Calculated properties

formula	functional	remark	step-foot adsorption energy, E$_{ads}$ = E(slab+atom) − E(slab) − E(atom) [eV]
single Ti atom adsorbed at the B step edge (triangular microfacet) of Al(111)	RPBE	the same calculation in r2SCAN+rVV10 missed its lab check on metal adatoms; the adatom is metastable, as it's lower once it enters or rearranges the surface; functionals disagree on its spin	-3.942
single Pt adatom at a square-microfacet (A-type) step on the Ir(111) surface	RPBE	the same calculation in r2SCAN+rVV10 missed its lab check on metal adatoms	-5.252